{"compound": "samarium oxyfluoride", "space_group": "No. 166", "system": "vacant O site (VO)", "method": "HSE", "remark": "further charges may be stable; 4f levels left out", "double acceptor level (-/2-) above E_v [eV]": 5.77, "double acceptor level (-/2-) below E_c [eV]": 0.47}
{"compound": "sanbornite (barium disilicate)", "system": "interstitial O (O_i)", "method": "HSE", "double donor level (2+/+) above E_v [eV]": 0.42, "double donor level (2+/+) below E_c [eV]": 6.18, "donor level (+/0) above E_v [eV]": 1.23, "donor level (+/0) below E_c [eV]": 5.37, "acceptor level (0/-) above E_v [eV]": 3.25, "acceptor level (0/-) below E_c [eV]": 3.36}
{"compound": "MgAlCrO4", "space_group": "No. 74", "system": "(001) facet, half a plane of Al2O4 termination above Mg, from the bulk band edges", "method": "r2SCAN+U", "electron affinity (EA) [eV]": 3.8}
{"compound": "ordered Ge0.3125Si0.6875", "space_group": "No. 1", "system": "(010) facet, Si termination above Ge, Si, Si and Ge, from the bulk band edges", "method": "r²SCAN", "ionization energy [eV]": 4.6}
{"compound": "YCuOSe", "space_group": "No. 129", "system": "(102) facet, CuO termination above Se, from the bulk band edges", "method": "HSE", "electron affinity (EA) [eV]": 2.4}
{"compound": "L12 TiRh3", "system": "Rh/Ti site exchange, charge: 0", "method": "r²SCAN", "energy required to interchange two atoms on nearby lattice sites [eV]": 1.84}
{"compound": "orthorhombic beryllium silicon nitride", "system": "neutral vacant Be site (VBe), Be-rich limit", "method": "r²SCAN", "defect formation enthalpy ΔH_f [eV]": 7.3}
{"compound": "CuAu-I ordered InGaAs2", "space_group": "P-4m2", "system": "Te on As's site next to interstitial H, an ordered alloy", "method": "r²SCAN", "binding energy of the complex (positive if bound) for Te_As^{+} + H_i^{+} → (Te_As-H_i)^{2+} [eV]": -0.36}
{"compound": "CaCuAuSi2", "space_group": "No. 119", "system": "(112) facet, Si termination above CaCuAu", "method": "r²SCAN", "Δz of surface Si (positive away from the slab center) [Å]": 0.10}
{"compound": "LaAlGe", "space_group": "I41md", "system": "(112) surface, ending in Ge over La", "method": "r²SCAN", "electron work function [eV]": 3.8}
{"compound": "Ca2Ti3O8", "space_group": "No. 12", "system": "(100) facet, Ca termination above 4 O, from the bulk band edges", "method": "r²SCAN", "electron affinity (EA) [eV]": 0.6}
{"compound": "PaH2Cl2", "space_group": "R-3m", "method": "r2SCAN+rVV10", "minimum interatomic separation between neighbouring layers [Å]": 3.65}
{"compound": "BiGaTe", "space_group": "Cm", "system": "I on Te's site, site 2a at 0.25 0 0.68, in the growth that favours it most", "method": "r2SCAN+rVV10 with HSE06 band edges", "remark": "further charges may be stable", "energy of defect formation with the Fermi level at the gap centre [eV]": 0.83}
{"compound": "CdSO4·H2O", "space_group": "P21/c", "system": "N on O's site, site 4e at 0.28 0.1 0.23", "method": "r2SCAN with HSE06 band edges", "ZPL (e⁻ capture at q = 0) [eV]": 3.50, "structural relaxation energy after a defect of charge 0 captures an electron [eV]": 1.29, "⟨ħω⟩ (e⁻ capture, initial q = 0) [meV]": 91, "classical nonradiative multiphonon (NMP) barrier for electron capture in charge state 0 [eV]": 0.95, "luminescence peak if a centre of charge 0 captures an electron radiatively [eV]": 2.21, "emission FWHM at 300 K for electron capture in charge state 0 [eV]": 0.83}
{"compound": "half-Heusler VRuSb", "space_group": "No. 216", "system": "(110) facet, VRuSb termination above VRuSb, from the bulk band edges", "method": "HSE", "ionization energy [eV]": 4.7}
{"compound": "4H-silicon carbide", "system": "B incorporated on the C sublattice adjacent to a vacant Si site (BC–VSi)", "method": "r²SCAN", "remark": "B_C–v_Si(0) can rearrange into a lower defect; B_C–v_Si can rearrange into a lower defect; v_Si can rearrange into a lower defect", "binding energy of the complex (positive if bound) for B_C^{0} + Va_Si^{0} → (B_C-Va_Si)^{0} [eV]": 1.69}